{"formula": "Al contact to AlGaAs₂(001)", "xc": "r2SCAN with HSE06 band edges", "remark": "this method failed a lab check: a barrier's change between two contacts on one III–V crystal; this method failed a lab check: a barrier's change between two nitrides or other such compounds on Si or Ge", "electron barrier [eV]": 0.928, "hole barrier [eV]": 0.811}
{"formula": "R-3m RbHoO2(0001) on F-43m CdS(110)", "xc": "r2SCAN+rVV10 with HSE06 band edges", "remark": "4f levels left out", "valence offset (film less substrate) [eV]": 1.76, "conduction offset (film less substrate) [eV]": 4.71}
{"formula": "cubic ZnSe(100)/tetragonal Zn₃P₂(001) heterostructure", "xc": "r2SCAN+rVV10 with HSE06 band edges", "valence offset (film less substrate) [eV]": -0.695, "conduction offset (film less substrate) [eV]": 0.475}
{"formula": "Pnma NdScO3(001) on P42/mnm SnO2(100)", "xc": "r2SCAN+rVV10 with HSE06 band edges", "remark": "4f levels left out", "valence offset (film less substrate) [eV]": -0.166, "conduction offset (film less substrate) [eV]": 3.10}
{"formula": "Si0.6875Ge0.3125/Si0.46875Ge0.53125 on Si(110)", "xc": "HSE06+SOC", "electron barrier from the first layer into the second [eV]": 0.0490, "hole barrier from the first layer into the second [eV]": -0.233, "calculated first layer's gap [eV]": 0.848, "calculated second layer's gap [eV]": 0.663}
{"formula": "SiC(110) [F4̄3m]/perovskite LaRhO₃(100) heterostructure", "xc": "r2SCAN+rVV10 with HSE06 band edges", "valence offset (film less substrate) [eV]": 0.296, "conduction offset (film less substrate) [eV]": 0.373}
{"formula": "cubic TmAu(111) on body-centered tetragonal In(101)", "xc": "r2SCAN+rVV10", "work of separation [J/m²]": 2.10, "shortest distance across [Å]": 2.97, "contact potential [eV]": -1.26}
{"formula": "rhombohedral IrF₃(101̄1)/cubic BaTe(100) heterostructure", "xc": "r2SCAN+rVV10 with HSE06 band edges", "valence offset (film less substrate) [eV]": -0.498, "conduction offset (film less substrate) [eV]": 0.689}
{"formula": "cubic PtSn₂(111) on trigonal CaMg₂N₂(0001)", "xc": "r2SCAN+rVV10", "shortest distance across [Å]": 2.22, "interface dipole [eV]": 1.69}
{"formula": "rhombohedral RhF₃(011̄2) on rhombohedral GaF₃(011̄2)", "xc": "r2SCAN+rVV10", "work of separation [J/m²]": 2.17, "shortest distance across [Å]": 1.90, "interface dipole [eV]": -0.614}
{"formula": "P63/mmc Mg(0001) on Pm-3n V3Sn(111), fit 4", "xc": "r2SCAN+rVV10", "work of separation [J/m²]": 2.18, "shortest distance across [Å]": 2.72, "contact potential [eV]": -0.204}
{"formula": "orthorhombic PtSi(101) on cubic ScPt(110)", "xc": "r2SCAN+rVV10", "work of separation [J/m²]": 2.96, "shortest distance across [Å]": 2.44, "contact potential [eV]": 1.46}
{"formula": "interface between Rh(111) and rhombohedral perovskite-type LaAlO₃(101̄4)", "xc": "r2SCAN+rVV10", "remark": "this method failed a lab check: a work of adhesion's change between two substrates", "work of separation [J/m²]": 1.44, "work of adhesion (at most twice the metal's surface energy) [J/m²]": 1.44, "contact angle [degrees]": 117}
{"formula": "amorphous B2Hf2O7 on GaN", "xc": "dielectric-dependent PBE0", "remark": "a learned potential made the glass", "calculated insulator gap [eV]": 7.32}
{"formula": "R-3 La4Ti3O12(10-14) on I-42m Cu2ZnGeSe4(001)", "xc": "r2SCAN+rVV10", "work of separation [J/m²]": 0.699, "shortest distance across [Å]": 1.90}
{"formula": "trigonal Ta₂C(011̄1) on fergusonite PrNbO₄(010)", "xc": "r2SCAN+rVV10", "shortest distance across [Å]": 2.02, "interface dipole [eV]": 1.07}
{"formula": "CaMg₅Zn₂(010) slab", "sg": "Immm, no. 71", "xc": "DFT-r2SCAN", "surface energy [J/m²]": 0.79}
{"formula": "HfB2 on GaAs(001)", "xc": "r2SCAN with HSE06 band edges", "remark": "this method failed a lab check: a barrier's change between two contacts on one III–V crystal; this method failed a lab check: a barrier's change between two nitrides or other such compounds on Si or Ge", "electron barrier [eV]": 0.322, "hole barrier [eV]": 0.904}
{"formula": "film of rock-salt NdS(100) on rhombohedral RbLuSe₂(101̄1)", "xc": "r2SCAN+rVV10 with HSE06 band edges", "remark": "this method failed a lab check: a barrier's change between two metals on one substrate; 4f levels left out", "electron barrier [eV]": 0.106, "hole barrier [eV]": 2.55}
{"formula": "fcc Au(111) on monoclinic MnPS₃(001), lattice match 2", "xc": "r2SCAN+rVV10", "shortest distance across [Å]": 3.02, "interface dipole [eV]": 0.760}
{"formula": "rhombohedral YOF(0001) on cubic CaTe(100)", "xc": "r2SCAN+rVV10", "work of separation [J/m²]": 0.424, "shortest distance across [Å]": 2.38, "interface dipole [eV]": -0.679}
{"formula": "hexagonal InGaO₃", "xc": "DFT-r2SCAN", "shear modulus [GPa]": 83, "Young's modulus [GPa]": 219}
{"formula": "rhombohedral LaAlO₃(101̄4)/rhombohedral BiFeO₃(112̄0) heterostructure", "xc": "r2SCAN+rVV10 with HSE06 band edges", "valence offset (film less substrate) [eV]": -0.799, "conduction offset (film less substrate) [eV]": 1.06}
{"formula": "ZnBe₂S₃", "sg": "Fdd2, no. 43", "xc": "DFT-r2SCAN", "volume [Å³ per atom]": 16.0}